Simulation summary

Formula, Symmetry, Functional, Remark, Result
GaInAl2O6, P-3m1, PBE, -, mass density 5.285 g/cm^3; nearest-neighbor distance averaged over all atoms 1.930 angstrom; a-axis lattice constant 3.188 angstrom; c lattice constant 11.95 angstrom; average of the 5 shortest interatomic distances from the Al site 1.873 angstrom
TlSbO3, R-3, r2SCAN, doubtful, electron effective mass m* 0.77 m_e
YVSe4, P-6m2, PBE+D3(BJ), doubtful, D(EF) 0.771 states/eV per atom
CdLa2S4, Fd-3m, optB88-vdW, -, minimum optical phonon frequency ω_min at the Γ point (imaginary modes negative) 21.92 1/cm